Fr2NaAcI6 (Fm-3m) | r2SCAN+rVV10 | mean electron mass: 0.59 electron masses
Li2PbThTe4 (P2/m) | r2SCAN+rVV10 | mean electron mass: 0.70 electron masses
Rb3Nb3O6(BO3)2 (P31m) | DFT-r2SCAN | mean electron mass: 0.83 electron masses
Bi2Ga2Cr2O9 (Pbam) | r2SCAN+U | mean electron mass: 0.68 electron masses
Tl2PrBiS4 (P2/m) | r2SCAN+rVV10 | mean electron mass: 0.26 electron masses
SrScCmO4 (Cmc21) | DFT-r2SCAN | mean electron mass: 1.10 electron masses
Li2AgRhCl6 (R3) | DFT-r2SCAN | mean electron mass: 2.30 electron masses
Ra3HgTa2O9 (P-3m1) | DFT-r2SCAN | mean electron mass: 0.74 electron masses
C6H10 (P-1) | r2SCAN+rVV10 | mean electron mass: 3.40 electron masses
Ra2NbF8 (Cm) | DFT-r2SCAN | mean electron mass: 26.00 electron masses
Tl2CeCu2S4 (C2/m) | DFT-r2SCAN | mean electron mass: 23.00 electron masses
AlVMoO7 (Pnma) | DFT-r2SCAN | mean electron mass: 5.00 electron masses
CdGaCl5 (C2/c) | r2SCAN+rVV10 | mean electron mass: 0.42 electron masses
MnGaF5·2H2O (Imma) | r2SCAN+U | mean electron mass: 0.54 electron masses
lutetium fluoride (LuF3) (Pm-3m) | DFT-r2SCAN | mean electron mass: 0.63 electron masses
LiTlMnCl4 (P21/m) | r2SCAN+U+rVV10 | mean electron mass: 1.80 electron masses
Na3Ce2YS6 (C2/m) | DFT-r2SCAN | mean electron mass: 2.70 electron masses
NaGa3Te5 (R32) | r2SCAN+rVV10 | mean electron mass: 1.10 electron masses
Fr2AgAsI6 (Fm-3m) | r2SCAN+rVV10 | mean electron mass: 0.19 electron masses
LiAg2VO4 (I-4) | DFT-r2SCAN | mean electron mass: 0.78 electron masses
Tl2PaSbO6 (Fm-3m) | DFT-r2SCAN | mean electron mass: 7.80 electron masses
KSn3Cl7 (C2/m) | r2SCAN+rVV10 | mean electron mass: 0.57 electron masses
KYb(CO3)2 (C2/c) | DFT-r2SCAN | mean electron mass: 24.00 electron masses
CsZrF5 (P4/mmm) | DFT-r2SCAN | mean electron mass: 3.20 electron masses